Simulation summary

| Compound | Space group | Case | Functional | Remark | Result |
|---|---|---|---|---|---|
| W adatom on (110)-oriented C11b WSi2 with a mixed Si/W top layer | - | ideal bulk-truncated surface | PBEsol + transition-state theory with r2SCAN vibrations | the same calculation in r2SCAN missed its lab check on pure metals' adatoms; its lowest form is W on Si's site plus Si adatom; this ideal face wouldn't be stable in equilibrium | log10 of the defect diffusion coefficient along [-110] in cm²/s at 300 °C -22.4 |
| RhAl | Pm-3m | Cd_{Al} center | RPBE on r2SCAN geometries | not checked against measurements | Cd impurity formation energy, referenced to bulk Cd and bulk Al 2.03 eV |